First-principles data

With DFT-PBEsol, we obtain for LiTaIrAl (No. 216) an electron effective mass of 0.32 m₀. Calculations on Mg2CdTeSe2 (Cc) with DFT-r2SCAN yield an electron effective mass of 0.19 m₀. With vdW-DF-cx, we obtain for InAlSe3 (C2/m) an electron effective mass of 0.13 m₀. Calculations on CsLiCdO2 (No. 12) with r²SCAN+D3(BJ)-ATM yield an electron effective mass of 0.35 m₀. Calculations on Fr4CuBr3 (No. 65) with DFT-PBEsol yield an electron effective mass of 0.52 m₀. Calculations on YAl2ScO6 (No. 1) with DFT-PBEsol yield an electron effective mass of 0.49 m₀. With vdW-DF-cx, we obtain for CsBrI2 (No. 166) an electron effective mass of 0.65 m₀. With mBEEF, we obtain for Cs2TlVSe4 (No. 121) an electron effective mass of 1.73 m₀.